Computed values

crystal & symmetry & functional & rms displacement along one axis at 0 K (Ca) [Å] & rms displacement along one axis at 0 K (Hf) [Å] & rms displacement along one axis at 0 K (V) [Å] & rms displacement along one axis at 0 K (O) [Å] \\
\hline
Ca2 Hf1 O6 V1 & P21/c & r2SCAN+U & 0.049 & 0.028 & 0.037 & 0.057 \\